Task: estimate the r2SCAN result for monoclinic Ga2AlBP4 in Cm (remark: doubtful: it includes the strain energy of another functional's geometry).
Answer: formation energy -0.42 eV per atom

Q: What does PBEsol give for a neutral Ba-site vacancy (V_Ba) in tetragonal Ba2ScTaO6 in P4/mmm (30-atom cell, from the pure elements) (remark: doubtful: it includes the strain energy of another functional's geometry)?
A: The formation energy is 8.70 eV.

Q: What does PBE give for orthorhombic W2GeSi3 in Imma?
A: The lattice constant a is 4.608 Å, the lattice constant b is 9.229 Å, the lattice constant c is 7.967 Å, the density is 10.29 g/cm³, the mean distance to the nearest neighbour is 2.616 Å and the shortest distance between two atoms is 2.602 Å.

Task: estimate the PBE result for the tetragonal TiWRh2 (110) surface in P4/mmm (7.9 Å film).
Answer: surface energy 2.53 J/m²

Q: What does PBE give for a nanosheet of boron phosphide?
A: The ionization potential is 5.13 eV.

Q: What does PET-MAD-S 1.6 (machine-learned potential) give for Sc substituting for Mo (site 2 of 2) in NbWMo2S8 in P3m1 (1 in 6) (remark: doubtful: it includes the strain energy of another functional's geometry)?
A: The substitution energy is -0.59 eV.

Task: estimate the MACE-MPA-0 (machine-learned potential) result for the triclinic Fe2SbAsS2 (010) surface in P-1 (5.4 Å film).
Answer: surface energy 0.69 J/m²

Q: What does PBEsol give for ZrSiO4 in P2 (remark: doubtful: it includes the strain energy of another functional's geometry)?
A: The formation energy is -3.04 eV per atom.
In the lab, ZrSiO4 (zircon, I41/amd) shows a formation enthalpy of -2033.4 kJ/mol (298 K).

Task: estimate the MACE-MPA-0 (machine-learned potential) result for tetragonal hafnium titanate in I-4m2.
Answer: volume 13.0 Å³ per atom

Q: What does SevenNet-0 (machine-learned potential) give for Br incorporated on the Te sublattice (Br_Te) (site 2 of 4) in triclinic SnGeBi4Te8 in P-1 (1 in 16) (remark: doubtful: it includes the strain energy of another functional's geometry)?
A: The substitution energy is -0.65 eV.

Task: estimate the PET-OMat-S (machine-learned potential) result for Zn incorporated on the In sublattice (Zn_In) (site 3 of 3) in triclinic In3GaP4 in P1 (1 in 12).
Answer: substitution energy 0.20 eV

Q: What does PBE give for tetragonal TiNi2AuZn2 in P4mm?
A: The density of states within about 0.4 eV of the Fermi level is 0.729 states/eV per atom and the spin polarisation near the Fermi level is 7.58 %.